Relaxed structures from a DFT study of Ni(CH2CHCH2)2 adsorbed on Ni/Si-terminated NiSi(111) precovered with 1.7 CH2CHCH2 per nm²

They can include metastable forms and reference structures, such as a clean host or a free molecule. Learned potentials proposed many of the starting structures, and made any amorphous part.

A slab (C6H10Ni42Si48), relaxed in rev-vdW-DF2 with the first 51 atoms held:
106
Lattice="12.2077 0 0 -3.6401 9.4845 0 0 0 27.5" pbc="T T F"
Si 10.925 0.632 6
Si 5.643 3.794 6
Si 0.36 6.955 6
Ni 10.224 2.833 6.214
Ni 4.942 5.995 6.214
Ni -0.341 9.156 6.214
Si 5.426 0.475 6.349
Si 0.144 3.637 6.349
Si 7.069 6.798 6.349
Si 1.746 1.488 6.425
Si 8.671 4.65 6.425
Si 3.389 7.811 6.425
Ni 3.874 2.291 6.56
Ni -1.409 5.453 6.56
Ni 5.516 8.614 6.56
Si 8.455 1.331 6.774
Si 3.172 4.492 6.774
Si -2.11 7.654 6.774
Ni 6.365 2.25 7.511
Ni 1.083 5.412 7.511
Ni 8.008 8.573 7.511
Ni -0.119 1.743 7.78
Ni 6.806 4.905 7.78
Ni 1.523 8.066 7.78
Si 9.998 2.662 8.517
Si 4.716 5.824 8.517
Si -0.567 8.985 8.517
Ni 2.372 1.702 8.731
Ni 9.297 4.863 8.731
Ni 4.015 8.025 8.731
Si 6.102 0.357 8.942
Si 4.499 2.505 8.866
Si 0.82 3.518 8.942
Si -0.783 5.667 8.866
Si 7.745 6.68 8.942
Si 6.142 8.828 8.866
Ni 8.229 1.16 9.077
Ni 2.947 4.321 9.077
Ni -2.336 7.483 9.077
Si 0.603 0.2 9.291
Si 7.528 3.361 9.291
Si 2.246 6.522 9.291
Ni 10.721 1.119 10.028
Ni 5.438 4.28 10.028
Ni 0.156 7.441 10.028
Ni 4.236 0.612 10.296
Ni -1.046 3.773 10.296
Ni 5.879 6.934 10.296
Si 2.147 1.531 11.033
Si 9.072 4.692 11.033
Si 3.789 7.854 11.033
Ni 6.725 0.564 11.218
Ni 1.444 3.739 11.245
Ni 8.348 6.891 11.287
Si 8.848 1.346 11.42
Si 3.591 4.513 11.434
Si -1.703 7.659 11.424
Si 6.81 8.71 11.41
Si 5.191 2.37 11.499
Si -0.107 5.54 11.481
Ni 0.401 0.006 11.57
Ni 7.33 3.181 11.591
Ni 2.029 6.332 11.587
Si -0.278 2.228 11.727
Si 6.581 5.386 11.752
Si 1.34 8.554 11.795
Ni -0.772 9.454 12.544
Ni 9.765 3.086 12.585
Ni 4.451 6.309 12.618
Ni -2.019 5.744 12.842
Ni 4.954 8.938 12.813
Ni 3.301 2.604 12.851
Si 6.598 0.282 13.618
Ni 7.427 8.769 13.594
Ni 5.838 2.549 13.712
Si 1.27 3.466 13.659
Ni 0.422 5.663 13.716
Si 8.133 6.519 13.667
Ni -0.383 1.788 13.87
Ni 6.322 5.066 13.905
Si -2.675 9.419 13.947
Si 9.647 1.096 14.033
Si 7.971 3.571 14.035
Si 4.184 4.36 14.04
Si 2.545 6.41 13.956
Si -1.05 7.52 14.004
Ni 1.131 8.205 13.984
Si 4.276 0.945 14.204
Si -1.139 4.041 14.251
Si 5.773 7.327 14.293
C 9.027 1.671 15.773
C 8.834 3.195 15.761
C 10.151 3.966 15.936
H 8.079 1.163 16.011
H 9.952 5.013 16.223
C 5.43 7.389 16.19
H 4.78 8.263 16.367
H 9.774 1.368 16.529
H 8.114 3.504 16.54
H 4.87 6.48 16.464
H 10.778 3.512 16.723
C 6.713 7.489 16.942
H 7.208 8.467 16.922
H 6.864 5.477 17.602
C 7.317 6.472 17.57
H 8.272 6.603 18.08
